Y_Zr–V_O pair at the 180° domain wall lying in the (010) plane of the polar o-phase (Pca2₁) of ZrO2, X_2^- mode changes sign across the DW, polar layers unshifted (locally Pbca), q = +1, pair at (0, 0, 0) and (-0.25, -0.25, -0.25) in the nonpolar reference cell, O_3c site, 1 pair/54 Å² of DW, DW motion by O shifts across the cation plane / HSE06 on r²SCAN+rVV10 geometries (remark: not checked against measurements; a lower path may be missing; a well on the path isn't counted; uncorrected for its images' field, which can attract the wall) / highest overall energy barrier for domain-wall motion past the defect in the easier direction 0.892 eV / overall DW propagation barrier across the defect site (harder direction) 1.568 eV
Y_Hf–V_O pair at the 180° domain wall lying in the (100) plane of the polar o-phase (Pca2₁) of HfO2, tetragonal mode preserved across the wall, polar layers in registry, charge state +1, defect pair at (0.5, 0, 0.5) and (0.25, -0.25, 0.75) in the nonpolar parent cell, 3-fold coordinated O site, one pair per 51 Å² of wall, wall motion with O remaining inside its cation tetrahedron / r²SCAN on r²SCAN+rVV10 geometries (remark: not checked against measurements; the wall slides freely from some places; the fixed cell favours places midway through a step; depends on the cell's width; a well on the path isn't counted; uncorrected for its images' field, which can attract the wall) / highest overall energy barrier for domain-wall motion past the defect in the easier direction 0.833 eV / overall DW propagation barrier across the defect site (harder direction) 0.954 eV
La_Hf point defect in Pca21-Hf0.5Zr0.5O2, located at the 90° domain wall (head-to-tail configuration, wall plane (011)), a twin that exchanges b and c, by the operation (a,c,b), cations ordered in planes that alternate along a, charge -1, defect at (0, 0, 0) of the non-polar parent's cell, one defect per 75 Å² of wall, wall moving with oxygen staying in its cation tetrahedron / HSE06 on r²SCAN+rVV10 geometries (remark: not checked against measurements; the periodic cell distorts the wall's potential step; the wall slides freely from some places; uncorrected for its images' field, which can attract the wall) / highest overall energy barrier for domain-wall motion past the defect in the easier direction 0.254 eV / overall DW propagation barrier across the defect site (harder direction) 0.421 eV
B_Ga–Sc_Ga defect pair at the (10-10) 180° domain wall in wurtzite GaN, IDB* zigzag wall, q = 0, defect sites (0.333, 0.667, 0) and (-0.667, -0.333, 0) in the paraelectric reference cell, 99 Å² of wall per defect, wall kept planar as it moves / HSE06 on r²SCAN+rVV10 geometries (remark: not checked against measurements) / highest overall energy barrier for domain-wall motion past the defect in the easier direction 3.695 eV / overall DW propagation barrier across the defect site (harder direction) 3.695 eV / ΔE‡ for motion of the undefected domain wall, same area of wall 3.425 eV